PBE predicts that orthorhombic SrYbSc$_2$O$_5$ (space group Cmcm) has a mass density of 5.98 g/cc, an energy relative to competing phases of 31 meV per atom, a cohesive energy per atom of 6.21 eV per atom and a N(E$_F$) of 0.38 per eV per atom.
r2SCAN gives monoclinic KYBeF$_6$ (space group P2$_1$/m) a mass density of 3.54 g/cc, an energy relative to competing phases of -20 meV per atom and a cohesive energy per atom of 5.45 eV per atom.
r2SCAN predicts that cubic Rb$_3$VTe$_4$ (space group I$\bar{4}$3m) has a mass density of 4.01 g/cc and a cohesive energy per atom of 2.90 eV per atom.
r2SCAN predicts that LiCaAlAs₂ (space group P3m1) has a mass density of 3.52 g/cc, an energy relative to competing phases of -7 meV per atom and a cohesive energy per atom of 3.60 eV per atom.
r2SCAN gives tetragonal K$_3$SbO$_4$ (space group I$\bar{4}$2m) a mass density of 3.11 g/cc and a cohesive energy per atom of 3.74 eV per atom.
r2SCAN+rVV10 gives anti-CdI2-type Ti2O (space group P-3m1) a mass density of 5.14 g/cc, an energy relative to competing phases of 8 meV per atom, a cohesive energy per atom of 6.25 eV per atom and a N(E$_F$) of 0.31 per eV per atom. Measurements on it find a density of 5 g/cm³ (hexagonal, X-ray density).
r2SCAN+rVV10 gives MnTiBr4 (space group P-3m1) a mass density of 4.46 g/cc, an energy relative to competing phases of 0 meV per atom and a cohesive energy per atom of 3.68 eV per atom.
r2SCAN predicts that SrRuSnF (space group P4/nmm) has a mass density of 6.48 g/cc, an energy relative to competing phases of 158 meV per atom, a cohesive energy per atom of 4.72 eV per atom and a N(E$_F$) of 0.27 per eV per atom.